1. zinc-blende Si0.5Ge0.5, neutral Ge interstitial (Ge_i), calculated in a cell of 54 atoms: HSE06 (remark: doubtful: the step to a band edge, which was taken from another method's bands, may not hold here) computed width of the largest electronic gap close to E_F 0.587 eV, computed HOMO-LUMO gap 0.086 eV; vs experiment: Si0.5Ge0.5 (alloy, amorphous): optical gap 1.45 eV (film, hydrogenated a-Si,Ge:H, about 50 at.% Ge, glow discharge, Tauc plot)
2. Ta2ScYO8 (space group #3), neutral missing O atom (VO) (next to 1 Sc, 1 Ta and 1 Y), calculated in a cell of 24 atoms: PBE computed width of the largest electronic gap close to E_F 2.877 eV, computed HOMO-LUMO gap 0.865 eV
3. W2SSe3 (space group P3m1), neutral S vacancy, 24-atom cell: PBE+D3(BJ) computed width of the largest electronic gap close to E_F 0.456 eV, computed HOMO-LUMO gap 0.456 eV
4. ordered Cd0.75Zn0.25S (space group #156): rSCAN computed width of the largest electronic gap close to E_F 1.714 eV, computed HOMO-LUMO gap 1.714 eV
5. MgCaC4 (space group #8), neutral Mg interstitial (Mg_i), calculated in a cell of 24 atoms: r²SCAN computed width of the largest electronic gap close to E_F 1.903 eV, computed HOMO-LUMO gap 0.000 eV
6. Al4P3As (space group R3m): LDA computed width of the largest electronic gap close to E_F 1.183 eV, computed HOMO-LUMO gap 1.183 eV
7. Si2C3 (space group #119), neutral missing C atom (VC) (site 4 of 4), calculated in a cell of 50 atoms: GLLB-SC computed width of the largest electronic gap close to E_F 1.579 eV, computed HOMO-LUMO gap 1.579 eV
8. GeSi5 (space group P3m1): SCAN computed width of the largest electronic gap close to E_F 0.808 eV, computed HOMO-LUMO gap 0.808 eV
9. Al2Ga2P3As (space group #6), neutral Al-on-Ga antisite defect (AlGa) (site 4 of 4), calculated in a cell of 32 atoms: PBE+D3 computed width of the largest electronic gap close to E_F 1.380 eV, computed HOMO-LUMO gap 1.380 eV
10. IrCaLiH6 (space group #216), Na at the Li position (NaLi), sublattice concentration 1/4: HSE06@PBE computed width of the largest electronic gap close to E_F 4.675 eV, computed HOMO-LUMO gap 4.675 eV
11. Sr2CsAsCl2 (space group #187), neutral Sr-on-Cs antisite defect (SrCs), calculated in a cell of 24 atoms: revTPSS computed width of the largest electronic gap close to E_F 0.490 eV, computed HOMO-LUMO gap 0.000 eV
12. HfTiS4 (space group Cmmm), V substituting for Hf, 1 in 4: HSE06 (remark: doubtful: the k-points may have missed a band edge, or a crossing of bands) computed width of the largest electronic gap close to E_F 0.605 eV, computed HOMO-LUMO gap 0.605 eV
13. InAlN2 (space group Cm): PBE0@PBE computed width of the largest electronic gap close to E_F 2.917 eV, computed HOMO-LUMO gap 2.917 eV; vs experiment: Al0.5In0.5N (alloy, wurtzite, P63mc): optical gap 2.56 eV (film, sputtered on sapphire, degenerate n-type 10^20-10^21 cm-3, Burstein-Moss shifted)
14. InAlHgS2Se2 (space group #5), neutral missing Hg atom (VHg), calculated in a cell of 35 atoms: PBE computed width of the largest electronic gap close to E_F 1.191 eV, computed HOMO-LUMO gap 0.000 eV
15. WSSe, two-dimensional structure: PBE computed width of the largest electronic gap close to E_F 1.876 eV, computed HOMO-LUMO gap 1.876 eV
16. Hf2SnSiO8 (space group I-4m2), Ge substituting for Si, 1 in 4: HSE06 computed width of the largest electronic gap close to E_F 5.134 eV, computed HOMO-LUMO gap 5.134 eV
17. ordered Ge0.5Si2.5N4 (space group #166): HSE06+D3(BJ) computed width of the largest electronic gap close to E_F 3.813 eV, computed HOMO-LUMO gap 3.813 eV
18. ordered Mg0.75Zn0.25O (space group #221), neutral missing Mg atom (VMg), calculated in a cell of 32 atoms: PBEsol (remark: doubtful: the moment doesn't fit the electron count, so bands are partly filled on this k-mesh) computed width of the largest electronic gap close to E_F 2.464 eV, computed HOMO-LUMO gap 0.000 eV
19. ordered W0.5Mo0.5Te2 (space group #187), Bi at the Te position (BiTe) (next to 3 W), sublattice concentration 1/16: rev-vdW-DF2 computed width of the largest electronic gap close to E_F 0.539 eV, computed HOMO-LUMO gap 0.000 eV
20. ordered Ga0.75Al0.25N (space group #156), C at the N position (CN) (site 3 of 4), sublattice concentration 1/16: r²SCAN (remark: doubtful: the moment doesn't fit the electron count, so bands are partly filled on this k-mesh) computed width of the largest electronic gap close to E_F 2.110 eV, computed HOMO-LUMO gap 0.000 eV; vs experiment: Ga0.75Al0.25N (alloy, amorphous): optical gap 4.1 eV (film, from transmission cutoff near 300 nm, UV-visible transmission)
21. CsI (space group Fm-3m), Cl substituting for I, 1 in 16: PBE computed width of the largest electronic gap close to E_F 4.087 eV, computed HOMO-LUMO gap 4.087 eV; vs experiment: undoped CsI (Pm-3m): band gap 6.4 eV (host lattice of activated phosphor)
22. MoSeTe (space group P-6m2): GLLB-SC computed width of the largest electronic gap close to E_F 0.651 eV, computed HOMO-LUMO gap 0.651 eV
23. willemite-II silicon nitride (space group #220), Bi at the Si position (BiSi), sublattice concentration 1/12: PBEsol (remark: doubtful: the moment doesn't fit the electron count, so bands are partly filled on this k-mesh) computed width of the largest electronic gap close to E_F 1.683 eV, computed HOMO-LUMO gap 0.000 eV; vs experiment: undoped Si3N4 (amorphous): band gap 5.0 eV (approximate value)
24. Ge2SiN4 (space group I-42d): HSE06@PBE computed width of the largest electronic gap close to E_F 4.141 eV, computed HOMO-LUMO gap 4.141 eV